First-principles data

When a Mn_Fe center in tetragonal Fe2USi2 (I4/mmm, tetragonal) (1 out of 10) is calculated with PBEsol, the energy of substitution is 0.35 eV.